Calculated properties

## amorphous SiO₂ with 4.1 OH/nm², reaction O-H* + Ru(tmm)(CO)3 → O-Ru(CO)3(tmm·H)* (Ru(tmm)(CO)3 = tricarbonyl(trimethylenemethane)ruthenium) at a full inhibitor layer of (dimethylamino)dimethyl(octyl)silane (bound by SiMe2(nOct)(NMe2) + H* → SiC10H23* + C2H7N; 2.8 per nm²), cell footprint 1.45 nm², gas pressure set to 10 Pa
transition-state theory on r2SCAN+rVV10 results
remark: not checked against measurements; from a constrained structure, not a true saddle; one patch of a glass that a learned potential made; the final products' energy is unknown; the slab has a lower form; with estimated vibrations
lg(r_net / s⁻¹) per site, competing pathways excluded, T = 150 °C: -41.5
lg(r_net / s⁻¹) per site, competing pathways excluded, T = 250 °C: -33.9
lg(r_net / s⁻¹) per site, competing pathways excluded, T = 350 °C: -28.7